1. [TeOF(OH)₂]⁻ anion in water, four-coordinate seesaw, total spin 0: B3LYP-D4/C-PCM with no outer waters highest normal-mode frequency (harmonic) 3747 cm⁻¹
2. [WF₅(H₂O)]⁻ anion in water, octahedral, S = 1: B3LYP-D4/C-PCM with no outer waters highest normal-mode frequency (harmonic) 3787 cm⁻¹
3. aqueous [Pb(C3H2O4)(OH)(H2O)2]⁻, distorted seesaw, singlet, ligand bound by 1 carboxyl O; ligand, in any protonation state: malonate: B3LYP-D4/C-PCM with no outer waters highest normal-mode frequency (harmonic) 3806 cm⁻¹